Computed values

Within r2SCAN, LaScCu2 (space group P4/mmm, No. 123) is found to have a D_calc of 6.417 g/cm³, a ⟨dNN⟩ of 2.870 Å, an a of 3.354 Å, a cell length c of 7.154 Å and an average nearest-neighbor distance at the 13-coordinate Cu site of 3.085 Å.

Within r2SCAN, MgSc2Co2 (space group Immm, No. 71) (under 1.5 GPa pressure) is found to have a D(E) averaged from about 0.2 eV below to about 0.2 eV above EF of 0.573 states/eV per atom.